Calculated properties

Si(111), with one H on each top Si atom, etch step (*Si)3SiCl + Cl2(g) → (*Si)2SiCl2 + *SiCl (Cl2 breaking the Si-Si back bond), 1.15 nm² cell by RPBE//r2SCAN+rVV10 (remark: r2SCAN+rVV10 missed its lab check on barriers; a ligand bridges two atoms, which the equation doesn't show; a lower path may exist; other bonds change too) => E_a,rev 0.76 eV